Simulation summary

We ran r²SCAN on Ni3Pt3Al2 (Pmmm) and found that its C<sub>11</sub> is 329 GPa, its C<sub>12</sub> is 162 GPa, its C<sub>13</sub> is 183 GPa, its C<sub>22</sub> is 329 GPa, its C<sub>23</sub> is 171 GPa and its C<sub>33</sub> is 290 GPa.
When Sr<sub>2</sub>Rh<sub>4</sub>ZnGe<sub>3</sub> (P-4m2, #115) is calculated with r²SCAN, the C<sub>11</sub> is 175 GPa, the C<sub>12</sub> is 77.4 GPa, the C<sub>13</sub> is 96.7 GPa, the C<sub>33</sub> is 160 GPa, the C<sub>44</sub> is 48.7 GPa and the C<sub>66</sub> is 51.4 GPa.
We ran r²SCAN on Sr<sub>5</sub>Si<sub>4</sub> (C2/m, #12) and found that its C<sub>46</sub> is 1.5 GPa.
When Ga2Se2S (Cc) is calculated with r²SCAN, the C<sub>44</sub> is 22.6 GPa, the C<sub>55</sub> is 21.5 GPa, the C<sub>66</sub> is 22.8 GPa, the C<sub>15</sub> is -3.9 GPa, the C<sub>25</sub> is 0.2 GPa and the C<sub>35</sub> is -5.6 GPa.
We ran r²SCAN on CuGaAlO<sub>4</sub> (P4<sub>1</sub>22, #91) and found that its C<sub>11</sub> is 397 GPa, its C<sub>12</sub> is 108 GPa, its C<sub>13</sub> is 159 GPa, its C<sub>33</sub> is 245 GPa, its C<sub>44</sub> is 111 GPa and its C<sub>66</sub> is 50.5 GPa.
We ran r²SCAN+rVV10 on C<sub>13</sub>H<sub>13</sub>FN<sub>2</sub>OS (P-1, #2) and found that its C<sub>45</sub> is -0.6 GPa, its C<sub>46</sub> is -0.2 GPa and its C<sub>56</sub> is 0.0 GPa.
We ran r²SCAN on Ca<sub>2</sub>Au<sub>4</sub>Ga<sub>3</sub>Sn (P-4m2, #115) and found that its C<sub>11</sub> is 108 GPa, its C<sub>12</sub> is 45.6 GPa, its C<sub>13</sub> is 79.6 GPa, its C<sub>33</sub> is 116 GPa, its C<sub>44</sub> is 19.3 GPa and its C<sub>66</sub> is 17.4 GPa.
When Lu2Mo3O12 (C2/c) is calculated with r²SCAN, the C<sub>11</sub> is 150 GPa, the C<sub>12</sub> is 32.1 GPa, the C<sub>13</sub> is 75.8 GPa, the C<sub>22</sub> is 135 GPa, the C<sub>23</sub> is 65.8 GPa and the C<sub>33</sub> is 147 GPa.